{"formula": "gadolinium zirconium niobium oxide GdZr6NbO16", "sg": "P1", "xc": "DFT-r2SCAN", "ΔEf [eV per atom]": -3.6}
{"formula": "Gd2Mo3O12 (gadolinium molybdate)", "sg": "C2/c", "xc": "DFT-HSE06", "ΔEf [eV per atom]": -2.5}
{"formula": "palladium selenide Pd29Se4", "sg": "P4mm", "xc": "r2SCAN+rVV10", "ΔEf [eV per atom]": -0.1}
{"formula": "hafnium zirconium sulfide Hf5ZrS8", "sg": "Pm", "xc": "DFT-r2SCAN", "ΔEf [eV per atom]": -1.8}
{"formula": "strontium ruthenium oxide Sr2Ru2O7", "sg": "Fd-3m", "xc": "DFT-r2SCAN", "ΔEf [eV per atom]": -1.9}
{"formula": "Cs2In2As", "sg": "I4/mmm", "xc": "r2SCAN+rVV10", "ΔEf [eV per atom]": -0.3}
{"formula": "SiAs2O5", "sg": "Pbcm", "xc": "HSEsol", "ΔEf [eV per atom]": -1.9}
{"formula": "Cs3Sr2F7", "sg": "I4/mmm", "xc": "r2SCAN+rVV10", "ΔEf [eV per atom]": -3.6}
{"formula": "Zn2AsBr", "sg": "Pna2_1", "xc": "r2SCAN+rVV10", "ΔEf [eV per atom]": -0.5}
{"formula": "SnMoO4F2", "sg": "P-1", "xc": "r2SCAN+rVV10", "ΔEf [eV per atom]": -2.2}
{"formula": "galena (PbS)", "sg": "Fm-3m", "xc": "rev-vdW-DF2", "ΔEf [eV per atom]": -0.6, "experiment": "formation enthalpy = -100.4 kJ/mol (298 K)"}
{"formula": "KB4CN3", "sg": "Pmm2", "xc": "DFT-r2SCAN", "ΔEf [eV per atom]": -1.0}